Computed values

r²SCAN with HSE06 band edges run on O6 Pd1 Sr3 Zn1 (R-3c, No. 167), vacant Pd site (VPd) (remark: further charges may be stable) finished: transition level above valence band (+1/0) = 1.13 eV, transition level below conduction band (+1/0) = 2.70 eV, transition level above valence band (0/-2) = 1.42 eV, transition level below conduction band (0/-2) = 2.40 eV, transition level above valence band (-2/-4) = 1.73 eV, transition level below conduction band (-2/-4) = 2.10 eV
r²SCAN run on rutile stannic oxide, vacancy–Ta defect pair (VSn–TaSn) (remark: the host may rearrange around Ta_Sn–v_Sn(0); Ta_Sn–v_Sn can rearrange into a lower defect) finished: transition level above valence band (0/-2) = 0.92 eV
r²SCAN+rVV10 with HSE06 band edges run on K2AgSb (Cmcm), C on Sb's site finished: transition level above valence band (+1/0) = 0.48 eV, transition level below conduction band (+1/0) = 1.22 eV, transition level above valence band (0/-1) = 1.36 eV, transition level below conduction band (0/-1) = 0.34 eV
PBE0 run on β-silicon nitride, vacancy–C defect pair (VN–CN) (remark: C_N–v_N(-4) may not be converged; at or just beyond a band edge in HSE06) finished: transition level above valence band (-3/-4) = 6.30 eV, transition level below conduction band (-3/-4) = 0.24 eV
HSE run on calcite-type indium orthoborate, vacant O site (VO) finished: transition level above valence band (+2/0) = 2.86 eV, transition level below conduction band (+2/0) = 1.85 eV
HSE run on Ag2 Ga1 S4 Y1 (P1, No. 1), F on the S site (FS), Wyckoff position 1a (0.88, 0.36, 0.27) finished: transition level above valence band (+1/-1) = 1.39 eV, transition level below conduction band (+1/-1) = 0.37 eV
r²SCAN with HSE06 band edges run on barium indium gallium fluoride (BaInGaF₆) (P3m1), Er-on-In substitution (remark: further charges may be stable; 4f levels left out) finished: transition level above valence band (+2/0) = 2.46 eV, transition level below conduction band (+2/0) = 2.35 eV
HSE run on kyanite-type Al₂GeO₅ (P-1, No. 2), interstitial O (Oᵢ) finished: transition level above valence band (+2/+1) = 0.36 eV, transition level below conduction band (+2/+1) = 5.68 eV, transition level above valence band (+1/0) = 1.30 eV, transition level below conduction band (+1/0) = 4.73 eV, transition level above valence band (0/-2) = 3.71 eV, transition level below conduction band (0/-2) = 2.32 eV
DD-RSH-CAM run on Cd3 S1 Se2 (Cc, No. 9), vacant Se site (VSe), Wyckoff position 4a (0.38, 0.08, 0.13) finished: transition level above valence band (+2/0) = 1.56 eV, transition level below conduction band (+2/0) = 0.64 eV
HSE run on cadmium(II) oxide (Fm-3m, No. 225), Cl on the O site (ClO) finished: transition level above valence band (+1/0) = 0.90 eV, transition level below conduction band (+1/0) = 0.00 eV
r²SCAN with HSE06 band edges run on LaNbO4 (I41/a), Ti on Nb's site (remark: further charges may be stable) finished: transition level above valence band (+2/+1) = 0.73 eV, transition level below conduction band (+2/+1) = 5.05 eV
r²SCAN+rVV10 with HSE06 band edges run on platinum(IV) sulfide (R-3m, No. 166), N on the S site (NS) finished: transition level above valence band (0/-1) = 1.38 eV, transition level below conduction band (0/-1) = 0.38 eV